Simulation summary

gaseous CrO3, name: chromium trioxide / B2GP-PLYP-D3(BJ)//ωB97X-D3(BJ) (remark: not checked against measurements; the double hybrid and the other functionals disagree; spin-contaminated; this method's vertical and adiabatic electronic energies are in an impossible order, so at least one is poor) / vertical electron affinity 2.19 eV / anion vertical detachment energy 1.66 eV